DFT results

ωB97M-V/C-PCM//B3LYP-D4 predicts that the aqueous cleavage of the Si-Ge bond of SiH3-GeH3 (a cluster model of SiGe) by HF2⁻ with NH4⁺ (3 further explicit waters, etchant at 1 mol/L, its parts already together, associative path) (remark: this method missed its lab check; the change with temperature is unreliable; rough, as its top isn't a saddle; ωB97M-V's barriers for Ge and SiGe are far above those from measured etch rates) has a log10 of the reaction rate per bond in 1/s from the Eyring equation at 80 °C with the preassociated etchant complex at 1 M of -0.8.

r2SCAN-D4/SMD//B3LYP-D4 predicts that Ti-O bond scission by aqueous OH⁻ in Ti(OH)3-OSi(OH)3 (a model cluster for Ti silicate) (extra explicit H2O: 3, etchant: 1 mol/L, reaction type: hydrolysis) (remark: this method missed its lab check; the change with temperature is unreliable; the vibrations don't confirm a saddle; the metal has fewer neighbors than in many solids, so may react far more easily than its film; the metal may hold too few waters; ωB97M-V's barriers on metals are below measured ones; forms with a further bridge, which can be much lower, were left out) has a base-10 logarithm of the per-bond Eyring rate in s⁻¹ at 80 °C and an etchant concentration of 1 mol L⁻¹ of 7.5.

ωB97M-V/C-PCM//B3LYP-D4 predicts that the H3PO4-mediated splitting of the Al–O bond in the Al(OH)2(H2O)-OSi(OH)3 cluster model of aluminum silicate in aqueous media (3 additional explicit water molecules, 1 M etchant, pathway in which the metal first binds the incoming group) (remark: this method missed its lab check; the metal has fewer neighbors than in many solids, so may react far more easily than its film; the metal may hold too few waters; ωB97M-V's barriers on metals are below measured ones; forms with a further bridge, which can be much lower, were left out) has a base-10 logarithm of the per-bond Eyring rate in s⁻¹ at 25 °C and an etchant concentration of 1 mol L⁻¹ of 4.8.

ωB97M-V/C-PCM//B3LYP-D4 gives Si–Si bond oxidation by H2O2 in water (SiF3-Si(SiH3)2GeH3 cluster model of SiGe) (stepwise oxidation mechanism, 3 additional explicit waters, etchant concentration 1 mol/L) (remark: this method missed its lab check; the change with temperature is unreliable) a base-10 logarithm of the per-bond Eyring rate in s⁻¹ at 80 °C and an etchant concentration of 1 mol L⁻¹ of 1.0.